Simulation summary

In2GeSe in I-42d, No. 122 | TASK | calculated TASK lowest direct band gap minus fundamental band gap: 0.00 eV
GaSiO3 in P-31m, No. 162 | TASK | calculated TASK lowest direct band gap minus fundamental band gap: 0.00 eV
Ga4CdSb4Se in R3m, No. 160 | TASK | calculated TASK lowest direct band gap minus fundamental band gap: 0.00 eV
β-Mo2HfO8 in C2/c, No. 15 | TASK | calculated TASK lowest direct band gap minus fundamental band gap: 0.07 eV
Ca4GeN4 in P-1, No. 2 | TASK | calculated TASK lowest direct band gap minus fundamental band gap: 0.01 eV
HgAg2GeTe4 in I-4, No. 82 | TASK | calculated TASK lowest direct band gap minus fundamental band gap: 0.00 eV
Cs2AgZnS5C5N5 in Pmn2_1, No. 31 | TASK | calculated TASK lowest direct band gap minus fundamental band gap: 0.00 eV
chalcopyrite InCuS2 in I-42d, No. 122 | TASK | calculated TASK lowest direct band gap minus fundamental band gap: 0.00 eV
pyrochlore Ti2Tb2O7 | TASK (remark: 4f levels left out) | calculated TASK lowest direct band gap minus fundamental band gap: 0.00 eV
Zn3CdSe4 in I-42m, No. 121 | TASK | calculated TASK lowest direct band gap minus fundamental band gap: 0.00 eV
LiBaBO3 in P21/c | TASK | calculated TASK lowest direct band gap minus fundamental band gap: 0.00 eV
alpha-CdP2 | TASK | calculated TASK lowest direct band gap minus fundamental band gap: 0.29 eV
CdBeSi2As4 in I-4, No. 82 | TASK | calculated TASK lowest direct band gap minus fundamental band gap: 0.09 eV
InCuTeS in I2_12_12_1, No. 24 | TASK | calculated TASK lowest direct band gap minus fundamental band gap: 0.00 eV
CaBa2O3 in P-3m1, No. 164 | TASK | calculated TASK lowest direct band gap minus fundamental band gap: 0.13 eV
Cd3Te2S in Imm2, No. 44 | TASK | calculated TASK lowest direct band gap minus fundamental band gap: 0.00 eV